First-principles data

ZnRh (space group Pm$\bar{3}$m) / r²SCAN / net spin moment 0.00 Bohr magnetons per atom